DFT results

| Formula | Symmetry | Case | Theory | Result |
|---|---|---|---|---|
| hexagonal NaTaO2 | P-6m2 | wavelength: 589 | HSE06 with independent particles | ε∞ (HSE06-IPA) 6.23 |
| C1b MnPtSn | - | - | r²SCAN | smallest principal plasma frequency ħω_p 6.36 eV; middle principal plasma frequency normalised by the highest 1; flat-surface absorptance averaged over the solar spectrum 38 %; light transmittance τv of a layer of thickness 10 nm under daylight illumination 49 %; −Re(ε)/Im(ε) at a wavelength of 633 nm 0.11; optical reflectivity at a wavelength of 633 nm 30 % |
| Ti3Cu | Pm-3n | (210) surface | PBEsol | surface formation energy 2.29 J/m2 |
| tetragonal GaGeNbO6 | I-4 | - | r²SCAN | compression modulus 207 GPa |